Compound; Case; Functional; Remark; Mo 3d5/2 core-level binding energy relative to E_F (calibrated against one experimental peak) [eV]; Mo 3d5/2 chemical shift referenced to the substrate's own Mo 3d5/2 line [eV]
clean Mo(110); "surface Mo atom (bonded to 10 Mo, and to S of the adsorbate; 0.1 Å above the adsorbate-free surface's top heavy atom) beside reacted MeSO3H (split into CH3OS (on Mo), O (on Mo) and OH (on Mo)), coverage 0.89 × 10¹⁴ cm⁻²"; PBEsol ΔSCF on r2SCAN+rVV10 geometries; "its lab check passed, but had no case like this; other products may be lower"; 227.67; -0.23